Calculated properties

PBEsol run on Mg3Zn3S5Se [P1, no. 1], -2.4% strain applied along the [100] axis finished: mean electron effective mass = 0.20 m_e
TASK run on K3SeO4F [P-43m] finished: mean electron effective mass = 1.44 m_e
r2SCAN run on K2SnAs2 [Ibam, no. 72], -1.6% strain applied along the [010] axis (remark: doubtful) finished: mean electron effective mass = 0.19 m_e
r2SCAN run on In2AlGaSe4 [P1, no. 1], ε_biax = +0.8% in the (010) plane finished: mean electron effective mass = 0.19 m_e
r2SCAN run on RbIn2GaI4 [P2/m, no. 10] (remark: doubtful) finished: mean electron effective mass = 0.33 m_e
vdW-DF-cx run on RbFeF6 [R-3, no. 148] (remark: doubtful) finished: mean electron effective mass = 5.46 m_e
TM run on Au2Se [Pn-3m, no. 224] finished: mean electron effective mass = 0.34 m_e
rMGGAC run on PdPtSe2O6 [P-1, no. 2], -3% strain applied along the [001] axis finished: mean electron effective mass = 1.59 m_e
r2SCAN-L run on ordered GeSe0.5Te0.5 [Cm, no. 8] finished: mean electron effective mass = 0.31 m_e
r2SCAN run on Mo2OsTe4 [P-1, no. 2] finished: mean electron effective mass = 0.75 m_e
LDA run on ZnGaAlS4 [I-4, no. 82], at p = 1 GPa finished: mean electron effective mass = 0.31 m_e
HLE17 run on AlHf2NbO8 [I-4m2, no. 119] finished: mean electron effective mass = 1.32 m_e
PBEsol run on SrAgAsS4 [I-4, no. 82] (remark: doubtful: it relaxed to a cell whose proportions differ from the given one's by over 8%) finished: mean electron effective mass = 0.52 m_e
TASK run on PbB2S4 [I422, no. 97] (remark: doubtful) finished: mean electron effective mass = 0.80 m_e
HSE06 run on RbSeO2F [P2_1/m, no. 11], ε_biax = -1.6% in the (001) plane (remark: doubtful) finished: mean electron effective mass = 1.07 m_e
r2SCAN run on ZnInGaSe2Te2 [C2, no. 5] (remark: doubtful) finished: mean electron effective mass = 0.16 m_e
r2SCAN+D3(BJ) run on C6H6O7 [P2_12_12_1, no. 19], at p = 1.5 GPa (remark: doubtful) finished: mean electron effective mass = 4.94 m_e
r2SCAN run on Ba2Sc2O5 [P21/c] finished: mean electron effective mass = 0.53 m_e
r2SCAN run on Ga2B2N3As [Imm2, no. 44], lattice parameters set to Al2B2N3As values (remark: doubtful) finished: mean electron effective mass = 0.90 m_e
r2SCAN-L run on MgSnP2O8 [C2/m] finished: mean electron effective mass = 0.58 m_e
r2SCAN run on K3Ag2AuAs2 [C2/m, no. 12], ε_biax = -2.4% in the (001) plane finished: mean electron effective mass = 0.22 m_e
OFR2 run on PbMg2SeTe2 [Cm, no. 8], lattice parameters set to PbCd2SeTe2 values finished: mean electron effective mass = 0.68 m_e
r2SCAN+rVV10 run on PbSnS2 [Amm2, no. 38], ε_biax = +1% in the (001) plane finished: mean electron effective mass = 0.22 m_e
PBEsol run on Mg2CdZnO4 [P3m1, no. 156], ε_biax = +2.4% in the (0001) plane finished: mean electron effective mass = 0.23 m_e
GLLB-SC run on Mg4SnTe4Se [Cm, no. 8] finished: mean electron effective mass = 0.87 m_e
HSE06 run on hexagonal GeO2, +0.75% strain applied along the [1-100] axis finished: mean electron effective mass = 0.42 m_e
r2SCAN run on BaCaTi2O6 [Amm2] finished: mean electron effective mass = 0.73 m_e
HSE06 run on NaAlSiS4 [I-4] (remark: doubtful) finished: mean electron effective mass = 0.86 m_e
r2SCAN run on Ag2HgSiSTe3 [Cm, no. 8] finished: mean electron effective mass = 0.14 m_e
rVV10 run on C4H3F2N [Pbca, no. 61], at p = 1 GPa finished: mean electron effective mass = 0.65 m_e
HSE06 run on Rb2InBiBr6 [R3, no. 146] finished: mean electron effective mass = 0.43 m_e
TASK run on S [Cmcm], at 6 GPa finished: mean electron effective mass = 0.48 m_e